DFT results

According to r2SCAN+rVV10, SnGaLiSe4 in I-4 has a ΔE_f of -0.8 eV/atom.